DFT results

Crystal  Space group  System  Theory  Volume per atom [Å³/atom]
PdSe2Br2Cl4  P-1, no. 2  6 GPa  rVV10  22.6
AgCuAl  Fmmm, no. 69  -  r2SCAN+rVV10  15.2